{"formula": "Si dangling bond back-bonded to three O atoms near the interface of SiO₂ on Si₀.₇₅Ge₀.₂₅(001) strained to Si", "case": "3.6 Å into the amorphous SiO2 from interface 2, total charge 0, reaction: Si• + NH3 → Si-NH2 + H", "xc": "DFT-r2SCAN", "remark": "one path at one site in one model; the bonds that change differ from those named; an end point may not be fully relaxed; the products have a lower arrangement; only H's modes are counted; not checked against measurements", "ΔE_ZPE‡ (forward, H) [eV]": -0.265, "ZPE(TS) − ZPE(initial state), D isotope [eV]": -0.188, "ZPE(transition state) − ZPE(final state) for hydrogen [eV]": 0.040, "zero-point energy correction to the reverse barrier for deuterium [eV]": 0.028, "ΔE_ZPE (reaction, H) [eV]": -0.305, "change in reaction energy due to zero-point energy, deuterated [eV]": -0.216}
{"formula": "regular As-As bond near the Al₂O₃/As-terminated GaAs(001) interface", "case": "1.0 Å into the GaAs from interface 1, the upper As-terminated (001) face of GaAs against Al2O3, total charge +1, reaction: among the atoms of As-H-As, a step that breaks As-As and As-H and forms As-As and As-H", "xc": "DFT-r2SCAN", "remark": "one path at one site in one model; a more direct path may be much lower; only H's modes are counted, with one too many at the saddle; not checked against measurements", "ΔE_ZPE‡ (forward, H) [eV]": -0.039, "ZPE(TS) − ZPE(initial state), D isotope [eV]": -0.028, "ZPE(transition state) − ZPE(final state) for hydrogen [eV]": -0.028, "zero-point energy correction to the reverse barrier for deuterium [eV]": -0.020, "ΔE_ZPE (reaction, H) [eV]": -0.011, "change in reaction energy due to zero-point energy, deuterated [eV]": -0.008}
{"formula": "dangling bond on a germanium atom with two Ge and one O nearest neighbors, in the vicinity of the Al₂O₃/Ge(001) interface", "case": "0.9 Å into the Ge from interface 1, the upper (001) face of Ge against Al2O3, total charge 0, reaction: Ge• + HF → Ge-F + H", "xc": "DFT-r2SCAN", "remark": "one path at one site in one model; the released atom ends up bonded, not free; the products have a lower arrangement; only H's modes are counted; not checked against measurements", "ΔE_ZPE‡ (forward, H) [eV]": -0.164, "ZPE(TS) − ZPE(initial state), D isotope [eV]": -0.116, "ZPE(transition state) − ZPE(final state) for hydrogen [eV]": -0.102, "zero-point energy correction to the reverse barrier for deuterium [eV]": -0.072, "ΔE_ZPE (reaction, H) [eV]": -0.062, "change in reaction energy due to zero-point energy, deuterated [eV]": -0.044}
{"formula": "V_O near the HfO₂/InP(001) interface (In-terminated InP)", "case": "0.3 Å into the amorphous HfO2 from interface 1, the upper cation-terminated (001) face of InP against HfO2, total charge +1, reaction: H in the O vacancy → the vacancy + H on a nearby anion", "xc": "DFT-r2SCAN", "remark": "one path at one site in one model; only H's modes are counted; not checked against measurements", "ΔE_ZPE‡ (forward, H) [eV]": -0.054, "ZPE(TS) − ZPE(initial state), D isotope [eV]": -0.038, "ZPE(transition state) − ZPE(final state) for hydrogen [eV]": -0.151, "zero-point energy correction to the reverse barrier for deuterium [eV]": -0.107, "ΔE_ZPE (reaction, H) [eV]": 0.097, "change in reaction energy due to zero-point energy, deuterated [eV]": 0.069}
{"formula": "oxygen vacancy near the interface between amorphous Al₂O₃ and ZnO(11-20)", "case": "2.3 Å into the ZnO from interface 1, total charge 0, reaction: the O vacancy + H2 → 2 H on its cations", "xc": "DFT-r2SCAN", "remark": "one path at one site in one model; more than one step, with one saddle converged; only H's modes are counted; not checked against measurements", "ΔE_ZPE‡ (forward, H) [eV]": -0.115, "ZPE(TS) − ZPE(initial state), D isotope [eV]": -0.081, "ZPE(transition state) − ZPE(final state) for hydrogen [eV]": -0.054, "zero-point energy correction to the reverse barrier for deuterium [eV]": -0.039, "ΔE_ZPE (reaction, H) [eV]": -0.061, "change in reaction energy due to zero-point energy, deuterated [eV]": -0.043}
{"formula": "an O vacancy near the interface of SiO2 on Si(001)", "case": "0.0 Å into the Si from interface 1, total charge 0, reaction: Si-Si + NH3 → Si-NH2 + H-Si", "xc": "DFT-r2SCAN", "remark": "one path at one site in one model; the bonds that change differ from those named; may include a change elsewhere in the stack; more than one step, with one saddle converged; only H's modes are counted, with one too many at the saddle; not checked against measurements", "ΔE_ZPE‡ (forward, H) [eV]": -0.158, "ZPE(TS) − ZPE(initial state), D isotope [eV]": -0.112, "ZPE(transition state) − ZPE(final state) for hydrogen [eV]": -0.027, "zero-point energy correction to the reverse barrier for deuterium [eV]": -0.019, "ΔE_ZPE (reaction, H) [eV]": -0.131, "change in reaction energy due to zero-point energy, deuterated [eV]": -0.092}
{"formula": "oxygen vacancy near the interface of (0001)-oriented Al₀.₂₅Ga₀.₇₅N with Al₂O₃", "case": "4.7 Å into the amorphous Al2O3 from interface 2, the N face, (000-1), of Al0.25Ga0.75N against Al2O3, total charge +1, reaction: H in the O vacancy → the vacancy + H on a nearby anion", "xc": "DFT-r2SCAN", "remark": "one path at one site in one model; only H's modes are counted; not checked against measurements", "ΔE_ZPE‡ (forward, H) [eV]": -0.025, "ZPE(TS) − ZPE(initial state), D isotope [eV]": -0.018, "ZPE(transition state) − ZPE(final state) for hydrogen [eV]": -0.151, "zero-point energy correction to the reverse barrier for deuterium [eV]": -0.107, "ΔE_ZPE (reaction, H) [eV]": 0.126, "change in reaction energy due to zero-point energy, deuterated [eV]": 0.089}
{"formula": "an O vacancy near the interface of HfO2/SiO2 on Si(110)", "case": "4.8 Å into the amorphous HfO2 from interface 2, the first interface of SiO2 with HfO2, total charge +1, reaction: H in the O vacancy → the vacancy + H on a nearby anion", "xc": "DFT-r2SCAN", "remark": "one path at one site in one model; the products have a lower arrangement; only H's modes are counted; not checked against measurements", "ΔE_ZPE‡ (forward, H) [eV]": -0.037, "ZPE(TS) − ZPE(initial state), D isotope [eV]": -0.026, "ZPE(transition state) − ZPE(final state) for hydrogen [eV]": -0.109, "zero-point energy correction to the reverse barrier for deuterium [eV]": -0.077, "ΔE_ZPE (reaction, H) [eV]": 0.072, "change in reaction energy due to zero-point energy, deuterated [eV]": 0.051}
{"formula": "V_O near the a-ZrO₂/a-Al₂O₃ interface", "case": "1.9 Å into the amorphous Al2O3 from interface 1, total charge +2, reaction: H in the O vacancy + H on a nearby anion → the vacancy + H2", "xc": "DFT-r2SCAN", "remark": "one path at one site in one model; an end point may not be fully relaxed; the reactants have a lower arrangement; the products have a lower arrangement; only H's modes are counted, with one too many at the saddle; not checked against measurements", "ΔE_ZPE‡ (forward, H) [eV]": -0.072, "ZPE(TS) − ZPE(initial state), D isotope [eV]": -0.051, "ZPE(transition state) − ZPE(final state) for hydrogen [eV]": -0.008, "zero-point energy correction to the reverse barrier for deuterium [eV]": -0.006, "ΔE_ZPE (reaction, H) [eV]": -0.064, "change in reaction energy due to zero-point energy, deuterated [eV]": -0.045}
{"formula": "germanium dangling bond back-bonded to three oxygen atoms near the interface of GeO₂ with Ge(001)", "case": "3.7 Å into the amorphous GeO2 from interface 2, total charge 0, reaction: Ge-H + NH3 → Ge-NH2 + H2", "xc": "DFT-r2SCAN", "remark": "one path at one site in one model; the bonds that change differ from those named; more than one step, with one saddle converged; the products have a lower arrangement; only H's modes are counted, with one too many at the saddle; not checked against measurements", "ΔE_ZPE‡ (forward, H) [eV]": -0.086, "ZPE(TS) − ZPE(initial state), D isotope [eV]": -0.061, "ZPE(transition state) − ZPE(final state) for hydrogen [eV]": 0.102, "zero-point energy correction to the reverse barrier for deuterium [eV]": 0.072, "ΔE_ZPE (reaction, H) [eV]": -0.188, "change in reaction energy due to zero-point energy, deuterated [eV]": -0.133}
{"formula": "an O vacancy near the interface of amorphous SiO2 on amorphous InGaZnO4 (model 2)", "case": "0.5 Å into the amorphous InGaZnO4 from interface 2, total charge 0, reaction: the O vacancy + H2 → 2 H on its cations", "xc": "DFT-r2SCAN", "remark": "one path at one site in one model; only H's modes are counted; not checked against measurements", "ΔE_ZPE‡ (forward, H) [eV]": -0.045, "ZPE(TS) − ZPE(initial state), D isotope [eV]": -0.032, "ZPE(transition state) − ZPE(final state) for hydrogen [eV]": -0.064, "zero-point energy correction to the reverse barrier for deuterium [eV]": -0.045, "ΔE_ZPE (reaction, H) [eV]": 0.019, "change in reaction energy due to zero-point energy, deuterated [eV]": 0.013}
{"formula": "near-interface Si-O bond (regular, non-defective) in SiO₂ on polar-face GaN", "case": "1.3 Å into the amorphous SiO2 from interface 1, the Ga face, (0001), of GaN against SiO2, total charge 0, reaction: among the atoms of Si-O + HCl, a step that breaks O-H and forms O-H", "xc": "DFT-r2SCAN", "remark": "one path at one site in one model; a more direct path may be much lower; only H's modes are counted; not checked against measurements", "ΔE_ZPE‡ (forward, H) [eV]": -0.119, "ZPE(TS) − ZPE(initial state), D isotope [eV]": -0.084, "ZPE(transition state) − ZPE(final state) for hydrogen [eV]": -0.112, "zero-point energy correction to the reverse barrier for deuterium [eV]": -0.079, "ΔE_ZPE (reaction, H) [eV]": -0.007, "change in reaction energy due to zero-point energy, deuterated [eV]": -0.005}
{"formula": "V_N near the SiO₂/Al₀.₂₅Ga₀.₇₅N interface on the polar faces of Al₀.₂₅Ga₀.₇₅N", "case": "0.7 Å into the Al0.25Ga0.75N from interface 2, the N face, (000-1), of Al0.25Ga0.75N against SiO2, total charge +2, reaction: H in the N vacancy → the vacancy + H on a nearby anion", "xc": "DFT-r2SCAN", "remark": "one path at one site in one model; may include a change elsewhere in the stack; the products have a lower arrangement; only H's modes are counted; not checked against measurements", "ΔE_ZPE‡ (forward, H) [eV]": -0.062, "ZPE(TS) − ZPE(initial state), D isotope [eV]": -0.044, "ZPE(transition state) − ZPE(final state) for hydrogen [eV]": -0.151, "zero-point energy correction to the reverse barrier for deuterium [eV]": -0.107, "ΔE_ZPE (reaction, H) [eV]": 0.089, "change in reaction energy due to zero-point energy, deuterated [eV]": 0.063}
{"formula": "an O vacancy near the interface of orthorhombic Hf0.5Zr0.5O2(100) on amorphous Al2O3", "case": "5.9 Å into the orthorhombic Hf0.5Zr0.5O2 from interface 1, total charge 0, reaction: among the atoms of the O vacancy + H2, a step that breaks Zr-H and Hf-H and forms Hf-H", "xc": "DFT-r2SCAN", "remark": "one path at one site in one model; a more direct path may be much lower; the start was held apart, and is no minimum; a doubtful saddle; no saddle lies above both ends; only H's modes are counted; not checked against measurements", "ΔE_ZPE‡ (forward, H) [eV]": 0.000, "ZPE(TS) − ZPE(initial state), D isotope [eV]": 0.000, "ZPE(transition state) − ZPE(final state) for hydrogen [eV]": -0.028, "zero-point energy correction to the reverse barrier for deuterium [eV]": -0.019, "ΔE_ZPE (reaction, H) [eV]": 0.028, "change in reaction energy due to zero-point energy, deuterated [eV]": 0.019}
{"formula": "a Si dangling bond (backed by two N and one O) near the interface of Si4O5N2 on Si(001)", "case": "4.1 Å into the amorphous Si4O5N2 from interface 1, total charge 0, reaction: Si• + H2S → Si-SH + H", "xc": "DFT-r2SCAN", "remark": "one path at one site in one model; the end was held apart, and is no minimum; a doubtful saddle; no saddle lies above both ends; only H's modes are counted; not checked against measurements", "ΔE_ZPE‡ (forward, H) [eV]": -0.190, "ZPE(TS) − ZPE(initial state), D isotope [eV]": -0.134, "ZPE(transition state) − ZPE(final state) for hydrogen [eV]": 0.000, "zero-point energy correction to the reverse barrier for deuterium [eV]": 0.000, "ΔE_ZPE (reaction, H) [eV]": -0.190, "change in reaction energy due to zero-point energy, deuterated [eV]": -0.134}